Compound & System & Theory & Remark & log10[uptake rate on W(110) / uptake rate on AlN] at 150 °C & log10[uptake rate on W(110) / uptake rate on AlN] at 250 °C & log10[uptake rate on W(110) / uptake rate on AlN] at 350 °C \\
\hline
bare W(110) surface against an AlN(0001) surface with mixed NH2/NH3 termination, three NH2 for every NH3 on the top Al atoms & initial uptake of tetrakis(dimethylamido)hafnium after the inhibitor (dimethylamino)trimethylsilane (100 Pa; a layer with a one-molecule gap in each cell wherever it stays), P_prec = 10 Pa & transition-state theory on optB88-vdW//r²SCAN+rVV10 (no better than guessing on published processes) & r2SCAN+rVV10 missed its lab check on sticking probabilities; first steps on ideal surfaces, not a film's selectivity; this approach missed its lab check on selectivity; uptake on W(110) may be too high & 7.1 & 7.3 & 7.4 \\